Simulation summary

Q: What does DFT (LDA) give for MnAu3B2C2 (P-6m2)?
A: The near-Fermi-level density of states (DOS, window half-width ≈ 0.2 eV) is 0.498 states/eV per atom.

Task: estimate the PW91 result for R-Nb$_{2}$O$_{5}$.
Answer: average electron effective mass 0.68 m_0
In the lab, Nb2O5 (phase not stated) shows an electron mass of 3 m_e (density-of-states).

Task: estimate the DFT-PBEsol result for NiZnGe2 (P-3m1) (on the lattice of NiZnSn2) (remark: without LO-TO splitting).
Answer: ω$_{max}$(Γ) 212 1/cm

Task: estimate the PET-OMAD-S (machine-learned potential) result for TiNb$_{3}$Al$_{2}$C$_{2}$ (P$\bar{3}$m1, #164) (-2% equibiaxial strain in (0001)).
Answer: volume 13.7 Å³ per atom